First-principles data

a-In–Ga–Zn–O with cation ratio In:Ga:Zn = 1:2:1, O atom (bonded to 2 Ga and 1 Zn; 3.87 Å from the defect) at an O vacancy with one H 3.5 Å away (charge -1; as H on metal; the missing O was bonded to 1 In and 2 Ga; the metals nearest to the vacant site are In at 1.5 Å, Ga at 1.7 Å, In at 2.6 Å, Ga at 2.9 Å and Ga at 3.2 Å)
functional: r2SCAN
remark: not checked against measurements; a learned potential made the glass; metals trap two of the electrons, and in HSE06 such forms are almost never as stable as charge +1; without the cell's charged background, about 0.2 eV higher per unit of positive charge; with the core hole its sign may differ
initial-state O 1s core-level binding energy shift relative to the O average in the defect-free film: -0.18 eV
O 1s binding energy shift without final-state effects, relative to the same atom in the absence of the defect: -0.11 eV

an O vacancy with added Cl near the interface of amorphous HfO2 on amorphous SiO2, 2.7 Å into the amorphous HfO2 from interface 1
functional: HSE06
remark: one site in one model
net spin magnetic moment in charge state +3: 0.00 μB
length of the shortest bond formed by the Cl atom, with Hf, charge state +3: 2.588 Å
IAO charge of the Cl atom, charge state +3: -0.27 e